Simulation summary

- amorphous oxide with a metal composition of In:Ga:Zn = 4:1:1, nearest metal to an H on metal at an O vacancy holding one H (charge -1; with two electrons trapped on metals): HSE06 ΔSCF on r2SCAN geometries (remark: not checked against measurements; a learned potential made the glass; most sites may ionize in a larger cell; some sites include a lasting rearrangement of the glass; most sites are probably less stable than at charge +1) Zn 2p XPS BE shift variability between sites where the probed atom is Zn (1 SD, n = 6) 0.35 eV